Calculated properties

compound & symmetry & case & method & remark & result \\
\hline
HfO₄Si & I4₁/amd, tetragonal & F_O–Y_Hf center, charge +1, spin 1/2, about Cs symmetry, nucleus: O with 1 Si at 1.69 Å, 1 Hf at 2.27 Å and 1 Y at 2.45 Å, with the most spin & r2SCAN on HSE06 geometries & - & ¹⁷O quadrupolar coupling constant C_Q -6.16 MHz; Voronoi atomic spin population ρ 0.441 electrons \\
HfO₂ & Pca2₁, orthorhombic & La_Hf–Hᵢ center, charge -1, spin 1/2, about C1 symmetry, nucleus: O with 2 Hf at 2.00 to 2.03 Å and 1 La at 2.40 Å, 2.47 Å from the atom with the most spin & r2SCAN on HSE06 geometries & this charge is never the stable one; the electron may be partly the host's own & ¹⁷O quadrupolar coupling constant C_Q 0.92 MHz; Voronoi atomic spin population ρ 0.036 electrons \\
α-Al₂O₃ & - & Si_Al–Zn_Al center, charge -1, spin 1/2, about C1 symmetry, nucleus: O with 1 Si at 1.74 Å and 3 Al at 1.89 to 2.08 Å, 1.74 Å from the atom with the most spin & r2SCAN on HSE06 geometries & this charge is never the stable one; the sign means little, as η is near 1 & ¹⁷O quadrupolar coupling constant C_Q -2.99 MHz \\
O₄SiZr & I4₁/amd, tetragonal & V_O–Hᵢ center, charge 0, spin 1/2, about Cs symmetry, nucleus: O with 1 Si at 1.62 Å and 2 Zr at 2.12 to 2.25 Å, 4.42 Å from the atom with the most spin, mean of 2 alike & PBEsol on HSE06 geometries & this charge is never the stable one; the sign means little, as η is near 1 & ¹⁷O quadrupolar coupling constant C_Q 2.22 MHz \\
monoclinic ZrO2 & P21/c & Ag on Zr's site, charge -2, spin 1/2, about C1 symmetry, nucleus: O with 4 Zr at 2.12 to 2.28 Å, 4.49 Å from the atom with the most spin & r2SCAN on HSE06 geometries & - & ¹⁷O quadrupolar coupling constant C_Q -0.74 MHz; Voronoi atomic spin population ρ 0.014 electrons \\
alpha-quartz O₂Si & - & Hf_Si–Cuᵢ center, charge +2, spin 1/2, about C1 symmetry, nucleus: O with 1 Si at 1.67 Å, 1 Cu at 1.89 Å and 1 Hf at 2.02 Å, 1.89 Å from the atom with the most spin & r2SCAN on HSE06 geometries & - & ¹⁷O quadrupolar coupling constant C_Q 4.38 MHz; Voronoi atomic spin population ρ 0.083 electrons \\
C-type O₃Y₂ & - & N_O–N_O center, charge +1, spin 1/2, about C2 symmetry, nucleus: O with 4 Y at 2.25 to 2.32 Å, 3.56 Å from the atom with the most spin, mean of 2 alike & r2SCAN on HSE06 geometries & - & ¹⁷O quadrupolar coupling constant C_Q -0.65 MHz; Voronoi atomic spin population ρ 0.002 electrons \\
ordered Hf₀.₅Zr₀.₅O₂ & Pc, monoclinic & Ta_Hf–Oᵢ center, polar orthorhombic phase, Hf and Zr in alternate (001) planes, charge -2, spin 1/2, about C1 symmetry, nucleus: O with 1 Ta at 2.00 Å, 1 Zr at 2.10 Å, 2 Hf at 2.13 to 2.76 Å and 1 O at 2.27 Å, part of the defect, 2.0 Å from the atom with the most spin & r2SCAN on HSE06 geometries & - & ¹⁷O quadrupolar coupling constant C_Q -1.96 MHz; Voronoi atomic spin population ρ 0.029 electrons \\
rutile GeO2 & P42/mnm & Cu on Ge's site, charge -2, spin 1/2, about C2h symmetry, nucleus: O with 2 Ge at 1.79 Å and 1 Cu at 2.05 Å, 2.05 Å from the atom with the most spin, mean of 2 alike & r2SCAN on HSE06 geometries & - & ¹⁷O quadrupolar coupling constant C_Q 6.94 MHz; Voronoi atomic spin population ρ 0.008 electrons \\
monoclinic Ga₂O₃ & - & Fe_Ga–Mg_Ga center, charge -1, spin 5/2, on the Ga site with 6 O at a mean 2.00 Å and the Ga site with 6 O at a mean 2.00 Å, about C1 symmetry, nucleus: O with 2 Ga at 1.84 to 1.97 Å, 1 Fe at 2.07 Å and 1 Mg at 2.14 Å, 2.07 Å from the atom with the most spin & r2SCAN on HSE06 geometries & the sign means little, as η is near 1 & ¹⁷O quadrupolar coupling constant C_Q -3.30 MHz \\
cubic In₂O₃ & - & Tc_In center, charge +1, spin 3/2, on the In site with 6 O at a mean 2.18 Å, about S6 symmetry, nucleus: O with 4 In at 2.15 to 2.20 Å, 4.51 Å from the atom with the most spin, mean of 6 alike & r2SCAN on HSE06 geometries & - & ¹⁷O quadrupolar coupling constant C_Q 1.11 MHz; Voronoi atomic spin population ρ 0.002 electrons \\
periclase (MgO) & - & N_O–Ti_Mg center, charge +2, spin 1/2, about C2v symmetry, nucleus: O with 1 Ti at 2.01 Å and 5 Mg at 2.14 to 2.23 Å, 4.01 Å from the atom with the most spin & r2SCAN on HSE06 geometries & - & ¹⁷O quadrupolar coupling constant C_Q -0.40 MHz; Voronoi atomic spin population ρ -0.002 electrons \\
tetragonal rutile O₂Sn & - & Co_Sn center, charge 0, spin 1/2, about D2h symmetry, nucleus: O with 1 Co at 1.93 Å and 2 Sn at 2.08 to 2.09 Å, 1.93 Å from the atom with the most spin, mean of 4 alike & r2SCAN on HSE06 geometries & - & ¹⁷O quadrupolar coupling constant C_Q 7.66 MHz; Voronoi atomic spin population ρ 0.001 electrons \\
hexagonal La₂O₃ & - & Sb_La center, charge +1, spin 1/2, about C3v symmetry, nucleus: O with 1 Sb at 1.99 Å and 3 La at 2.53 to 2.66 Å, 1.99 Å from the atom with the most spin, mean of 3 alike & r2SCAN on HSE06 geometries & this charge is never the stable one & ¹⁷O quadrupolar coupling constant C_Q -5.49 MHz; Voronoi atomic spin population ρ 0.155 electrons \\
rutile O₂Ti & - & Mg_Ti–Hᵢ center, charge 0, spin 1/2, about C1 symmetry, nucleus: O with 3 Ti at 1.95 to 1.97 Å, 2.73 Å from the atom with the most spin & r2SCAN on HSE06 geometries & this charge is never the stable one & ¹⁷O quadrupolar coupling constant C_Q 1.48 MHz; Voronoi atomic spin population ρ 0.037 electrons \\